Calculated properties

## rhombohedral ordered In0.5Al1.5O3 [#146], Vac_O^0 defect (4-fold site), 40-atom host supercell, chemical potentials taken from the elemental phases
PBEsol results
remark: doubtful: it includes the strain energy of another functional's geometry
defect formation enthalpy ΔHf: 4.66 eV

## rhombohedral KBe2BO3F2 [#155], Vac_F^0 defect, 36-atom host supercell, chemical potentials taken from the elemental phases
PBE results
remark: doubtful: it includes the strain energy of another functional's geometry
defect formation enthalpy ΔHf: 6.65 eV

## monoclinic scandium yttrium oxide (ScYO3) [#12], Y_Sc^0 defect, 30-atom host supercell, chemical potentials taken from the elemental phases
MACE-MPA-0 (machine-learned potential) results
defect formation enthalpy ΔHf: 0.11 eV

## trigonal MgCd2PAs [#156], Vac_Cd^0 defect (next to 3 As, 3 Cd and 1 P), 30-atom host supercell, chemical potentials taken from the elemental phases
PBEsol results
defect formation enthalpy ΔHf: 1.08 eV

## Na2SeO4 [Fddd], neutral Se interstitial, 28-atom cell, from the pure elements
PBEsol results
defect formation enthalpy ΔHf: 2.31 eV

## Sb2SeTe2, Vac_Sb^0 defect (next to 3 Se and 3 Te) in a sheet, 35-atom host supercell, chemical potentials taken from the elemental phases
SevenNet-l3i5 (machine-learned potential) results
defect formation enthalpy ΔHf: 0.90 eV

## tetragonal ordered Hf0.5Ti0.5N [#123], H_i^0 defect, 32-atom host supercell, chemical potentials taken from the elemental phases
PBEsol results
remark: doubtful: it includes the strain energy of another functional's geometry
defect formation enthalpy ΔHf: 1.58 eV

## Zn3SeTe2 [P3m1], neutral Se-on-Te antisite (site 1 of 2), 24-atom cell, from the pure elements
r2SCAN results
defect formation enthalpy ΔHf: -0.51 eV